DFT results

At the PBE level, InSe (indium(II) selenide) (Pnnm) (on the lattice of InS) shows a B_0 of 35 GPa. In experiments on unstrained InSe (γ, R3m), the bulk modulus is 24 GPa (single crystal, single-crystal XRD).

At the PBE level, Al1 Cu1 Ni6 (P4/mmm) shows a D(E) averaged from about 0.2 eV below to about 0.2 eV above E_F of 1.073 states/eV per atom, a degree of spin polarisation around E_F of -46.19 % and a largest local magnetic moment (spin contribution) of 0.386 μB.